Computed values

[rev-vdW-DF2] SiF2I(ads) on CoSi2(110) with Co/Si termination (remark: some starts fell apart, so it may be short-lived): shortest bond from adsorbate Si to surface Co = 2.21 Å, shortest bond from adsorbate I to surface Co = 2.64 Å, F-Si bond length within the adsorbate = 1.61 Å, Si-I bond length within the adsorbate = 2.73 Å
[rev-vdW-DF2] SiF3 adsorbed on Co/Si-terminated CoSi(100): shortest bond from adsorbate Si to surface Co = 2.22 Å, longest F-Si bond length within the adsorbate = 1.62 Å
[rev-vdW-DF2] adsorbed SiH(CH3)2 on Co(0001): shortest bond from adsorbate Si to surface Co = 2.30 Å, shortest bond from adsorbate H to surface Co = 1.58 Å, longest C-Si bond length within the adsorbate = 1.90 Å, Si-H bond length within the adsorbate = 1.75 Å